Ba₃S₄SiTe (I4/mcm, no. 140) was studied in HSEsol, where its V/N equals 28.5 Å³/atom.
Within r²SCAN, NaRbS (P4/nmm, no. 129) is found to have a formation energy from the elements of -1.27 eV per atom.
Within r2SCANh, Ca₈Mg₈O₃₂Si₅Ti₃ (Pm, no. 6) is found to have a V/N of 12.4 Å³/atom.
NaO₄Pd₃ (Pm-3n, no. 223) was studied in PBE, where its net magnetic moment μ equals 0.00 μ_B/atom.